{"formula": "Cl-terminated Ge(001)-(2×1)", "case": "reaction H2(g) + Cl* → H* + HCl(g) (exchange with a surface group; the two bonds swap partners) at a surface Ge atom, 2.56 nm² surface cell", "xc": "r2SCAN+rVV10", "remark": "not checked against measurements", "barrier height referenced to the adsorbed state [eV]": 1.69, "ΔE‡ measured from the infinitely separated reactants [eV]": 1.66, "reverse barrier height with respect to the products in their adsorbed state [eV]": 1.24}